Calculations on RhNi2Ag3O6 (C2/m) with r2SCAN+U yield a principal component of the electric field gradient at the nickel site of 0.43 ×10²¹ V/m², an electric field gradient asymmetry η at the nickel nucleus of 0.04, a Ni quadrupolar coupling constant C_Q (absolute value) of 1.69 MHz, a highest-frequency Ni NQR line of 0.843 MHz, a principal component of the electric field gradient at the rhodium site of -3.58 ×10²¹ V/m² and an electric field gradient asymmetry η at the rhodium nucleus of 0.04.
Calculations on YAu2Zn (R-3m) with r2SCAN yield a principal component of the electric field gradient at the yttrium site of -1.73 ×10²¹ V/m², an electric field gradient asymmetry η at the yttrium nucleus of 0.00, a principal component of the electric field gradient at the zinc site of 5.47 ×10²¹ V/m², an electric field gradient asymmetry η at the zinc nucleus of 0.00, a Zn quadrupolar coupling constant C_Q (absolute value) of 16.1 MHz and a highest-frequency Zn NQR line of 4.84 MHz.
Calculations on In2La5Se2 (Cmce) with r2SCAN+rVV10 yield a principal component of the electric field gradient at the indium site of 6.30 ×10²¹ V/m², an electric field gradient asymmetry η at the indium nucleus of 0.25, an In quadrupolar coupling constant C_Q (absolute value) of 118 MHz, a highest-frequency In NQR line of 19.5 MHz, a principal component of the electric field gradient at the selenium site of 3.77 ×10²¹ V/m² and an electric field gradient asymmetry η at the selenium nucleus of 0.84.
With r2SCAN, we obtain for Y4CPSe2 (P2/m) a principal component of the electric field gradient at the carbon site of 0.14 ×10²¹ V/m², an electric field gradient asymmetry η at the carbon nucleus of 0.94, a principal component of the electric field gradient at the phosphorus site of 0.55 ×10²¹ V/m² and an electric field gradient asymmetry η at the phosphorus nucleus of 0.12.
Calculations on MgGeIrO6 (P-31c) with r2SCAN yield a principal component of the electric field gradient at the magnesium site of -0.12 ×10²¹ V/m², an electric field gradient asymmetry η at the magnesium nucleus of 0.83, a Mg quadrupolar coupling constant C_Q (absolute value) of 0.577 MHz, a highest-frequency Mg NQR line of 0.157 MHz, a principal component of the electric field gradient at the germanium site of 2.00 ×10²¹ V/m² and an electric field gradient asymmetry η at the germanium nucleus of 0.04.
With r2SCAN+rVV10, we obtain for Sb2TeCl (R-3m) a principal component of the electric field gradient at the tellurium site of -5.27 ×10²¹ V/m², an electric field gradient asymmetry η at the tellurium nucleus of 0.00, a principal component of the electric field gradient at the chlorine site of 0.41 ×10²¹ V/m², an electric field gradient asymmetry η at the chlorine nucleus of 0.00, a Cl quadrupolar coupling constant C_Q (absolute value) of 0.819 MHz and a highest-frequency Cl NQR line of 0.410 MHz.
With r2SCAN, we obtain for KCl2F8 (I422) a principal component of the electric field gradient at the potassium site of -0.13 ×10²¹ V/m², an electric field gradient asymmetry η at the potassium nucleus of 0.00, a K quadrupolar coupling constant C_Q (absolute value) of 0.187 MHz, a highest-frequency K NQR line of 0.093 MHz, a principal component of the electric field gradient at the chlorine site of -59.4 ×10²¹ V/m² and an electric field gradient asymmetry η at the chlorine nucleus of 0.00.
With r2SCAN+rVV10, we obtain for InYTe2 (Pmmn) a principal component of the electric field gradient at the yttrium site of 5.73 ×10²¹ V/m², an electric field gradient asymmetry η at the yttrium nucleus of 0.11, a principal component of the electric field gradient at the indium site of -7.52 ×10²¹ V/m², an electric field gradient asymmetry η at the indium nucleus of 0.20, an In quadrupolar coupling constant C_Q (absolute value) of 140 MHz and a highest-frequency In NQR line of 23.3 MHz.
Calculations on Cu2RaO4 (I41/a) with r2SCAN yield a principal component of the electric field gradient at the oxygen site of 12.1 ×10²¹ V/m², an electric field gradient asymmetry η at the oxygen nucleus of 1, an O quadrupolar coupling constant C_Q (absolute value) of 7.50 MHz and a highest-frequency O NQR line of 1.99 MHz.
With r2SCAN, we obtain for InTaRu2 (P4/mmm) a principal component of the electric field gradient at the ruthenium site of -3.90 ×10²¹ V/m², an electric field gradient asymmetry η at the ruthenium nucleus of 0.00, a Ru quadrupolar coupling constant C_Q (absolute value) of 43.4 MHz, a highest-frequency Ru NQR line of 13.0 MHz, a principal component of the electric field gradient at the tantalum site of 10.3 ×10²¹ V/m² and an electric field gradient asymmetry η at the tantalum nucleus of 0.00.
Calculations on In2AuRh2 (P4/mbm) with r2SCAN yield a principal component of the electric field gradient at the rhodium site of -3.78 ×10²¹ V/m², an electric field gradient asymmetry η at the rhodium nucleus of 0.68, a principal component of the electric field gradient at the indium site of 13.7 ×10²¹ V/m², an electric field gradient asymmetry η at the indium nucleus of 0.64, an In quadrupolar coupling constant C_Q (absolute value) of 255 MHz and a highest-frequency In NQR line of 41.1 MHz.
With r2SCAN+rVV10, we obtain for Mg2SrAs2 (P-3m1) a principal component of the electric field gradient at the strontium site of -0.91 ×10²¹ V/m², an electric field gradient asymmetry η at the strontium nucleus of 0.00, a Sr quadrupolar coupling constant C_Q (absolute value) of 6.73 MHz, a highest-frequency Sr NQR line of 1.12 MHz, a principal component of the electric field gradient at the magnesium site of 0.159 ×10²¹ V/m² and an electric field gradient asymmetry η at the magnesium nucleus of 0.00.
With r2SCAN+rVV10, we obtain for PuAg2Cs2Te4 (C2/m) a principal component of the electric field gradient at the cesium site of -4.80 ×10²¹ V/m², an electric field gradient asymmetry η at the cesium nucleus of 0.08, a Cs quadrupolar coupling constant C_Q (absolute value) of 0.398 MHz, a highest-frequency Cs NQR line of 0.085 MHz, a principal component of the electric field gradient at the silver site of 0.75 ×10²¹ V/m² and an electric field gradient asymmetry η at the silver nucleus of 0.38.
Calculations on Ra2YbB2O6 (C2/m) with r2SCAN yield a principal component of the electric field gradient at the radium site of 34.2 ×10²¹ V/m², an electric field gradient asymmetry η at the radium nucleus of 0.04, a principal component of the electric field gradient at the boron site of 2.58 ×10²¹ V/m², an electric field gradient asymmetry η at the boron nucleus of 0.02, a B quadrupolar coupling constant C_Q (absolute value) of 2.53 MHz and a highest-frequency B NQR line of 1.27 MHz.
With r2SCAN+U, we obtain for Ca2FeO4 (I4/mmm) a principal component of the electric field gradient at the calcium site of -2.59 ×10²¹ V/m², an electric field gradient asymmetry η at the calcium nucleus of 0.00, a Ca quadrupolar coupling constant C_Q (absolute value) of 2.55 MHz, a highest-frequency Ca NQR line of 0.547 MHz, a principal component of the electric field gradient at the iron site of -0.72 ×10²¹ V/m² and an electric field gradient asymmetry η at the iron nucleus of 0.00.
With r2SCAN+rVV10, we obtain for RbIn2SnBr5 (Cmc21) a principal component of the electric field gradient at the rubidium site of 5.84 ×10²¹ V/m², an electric field gradient asymmetry η at the rubidium nucleus of 0.88, a Rb quadrupolar coupling constant C_Q (absolute value) of 18.9 MHz, a highest-frequency Rb NQR line of 10.6 MHz, a principal component of the electric field gradient at the tin site of 1.68 ×10²¹ V/m² and an electric field gradient asymmetry η at the tin nucleus of 0.92.